Calculated properties

Task: estimate the PET-OMat-S (machine-learned potential) result for Ca substituting for Ba (10-fold site) in Ba2CdS3 (Pnma) (1 in 16).
Answer: ΔE_sub 0.62 eV

Task: estimate the MACE-MPA-0 (machine-learned potential) result for Zn substituting for Mn (site 2 of 2) in Mn3CuAl4 (P4/mmm) (1 in 12).
Answer: ΔE_sub 0.73 eV

Task: estimate the PBEsol result for Cd_Sb in Ca4InSb (P4/mmm) (on 1 of 4 sublattice sites).
Answer: ΔE_sub 2.68 eV

Q: What does r2SCAN give for S_O in RuO2 (P42/mnm) (on 1 of 16 sublattice sites)?
A: The ΔE_sub is 2.56 eV.

Q: What does rSCAN give for Pb substituting for Bi in Na2YBiTe4 (P2/m) (1 in 4) (remark: doubtful: it includes the strain energy of another functional's geometry)?
A: The ΔE_sub is 0.36 eV.

Q: What does r2SCAN give for Fe substituting for V in SrV2O5 (Pmmn) (1 in 8)?
A: The ΔE_sub is 3.49 eV.

Q: What does PBEsol give for Al_Si in TiPdSi (Pnma) (on 1 of 8 sublattice sites)?
A: The ΔE_sub is 1.10 eV.

Q: What does r2SCAN+D3(BJ) give for Ir_Rh in TaNbMoRh (F-43m) (on 1 of 8 sublattice sites)?
A: The ΔE_sub is -0.42 eV.

Task: estimate the PBEsol result for N substituting for C (next to 3 Hf and 3 Ti) in HfWTi2C4 (R-3m) (1 in 16).
Answer: ΔE_sub -2.11 eV

Task: estimate the PBEsol result for Ta substituting for Sc in thortveitite (Sc2Si2O7) (C2/m) (1 in 6).
Answer: ΔE_sub 5.55 eV

Task: estimate the PBEsol result for Cu_Au in Mg2YAu2 (I4/mmm) (on 1 of 10 sublattice sites).
Answer: ΔE_sub 1.24 eV

Task: estimate the r2SCAN+SOC result for In_Al in Y2Cu4AlGe3 (P-4m2) (on 1 of 4 sublattice sites).
Answer: ΔE_sub 0.65 eV